Computed values

* NaPa$_{2}$UO$_{8}$ [F222, no. 22]: DFT-r2SCAN modulus of the U atomic spin moment with SO coupling 0.78 μB, spin contribution to the total magnetic moment with SOC 0.90 μB per formula unit
* C$_{3}$H$_{6}$BiI$_{2}$NS$_{2}$ [C2/c, no. 15]: r2SCAN shifted to the HSE06 gap + SOC computed absorption onset relative to the band gap 0.05 eV, optical absorption edge at 10 μm⁻¹ (direct transitions only) 2.65 eV, direct absorption coefficient at 589 nm 0.00 per μm, photovoltaic efficiency limit of a 0.5 μm film from direct optical transitions 9.6 %